compound, symmetry, method, result
Cu4La3, Immm, "r²SCAN, from the Fermi surface", mean plasma frequency 3.22 eV
YBiV2O8, I-4m2, HSE06 hybrid DFT, volume 13.8 Å³ per atom
Ir7Ru3(11-2), C2/m, RPBE, adsorption energy of whole N2 in RPBE -0.38 eV
MnY15Ge16O56, Cm, HSE06 hybrid DFT, computed band gap 2.79 eV